Calculated properties

With r2SCAN meta-GGA, we obtain for Ba3CeNiO6 in R-3c a density of 6.56 g/cm³, an E_compound − E_competing phases of 17 meV atom⁻¹ and a cohesive energy (E_coh) of 5.69 eV atom⁻¹. Calculations on SrMnPF in P4/nmm (double counting: following, kelvin: 600) with PBEsol+DMFT at 600 K yield a percentage of magnetic-ion-derived states at the poorer edge of the DMFT gap Eg, reported as 0 if Eg is zero or set by a wide band of 34 %. With r2SCAN+U, we obtain for NiMnWO6 in P42nm a density of 7.10 g/cm³. With r2SCAN meta-GGA, we obtain for LiNiSi2 in Cmcm an average volume per atom of 12.8 A^3/atom. With r2SCANh, we obtain for Ba4HfTi3O12 in R3m an average volume per atom of 13.2 A^3/atom. With r2SCAN meta-GGA, we obtain for K3CuO2 in P42/mnm an E_form of -1.18 eV atom⁻¹. With r2SCAN meta-GGA, we obtain for SrPd5Sb3 in Cmcm (no spin) a density of 8.55 g/cm³, a cohesive energy (E_coh) of 3.97 eV atom⁻¹ and a DOS(EF) of 0.40 per eV per atom. Calculations on manganese(III) hydroxide (Mn(OH)3) in P63 with r2SCAN+rVV10 yield an average volume per atom of 7.3 A^3/atom. With r2SCAN+D3, we obtain for CaF2·6H2O in P321 an E_form of -1.50 eV atom⁻¹. Calculations on SrCaBr2F2 in Pmma with HSE06 hybrid DFT yield a calculated direct band gap of 6.24 eV, a density of 3.98 g/cm³ and an E_compound − E_competing phases of 18 meV atom⁻¹. Calculations on Gd5TiCo2 in I4/mcm with GGA-PBE yield an E_form of 0.04 eV atom⁻¹. With DD-r2SCANH with spin-orbit coupling, we obtain for Rb3BiF6 in R-3 a calculated band gap of 8.43 eV.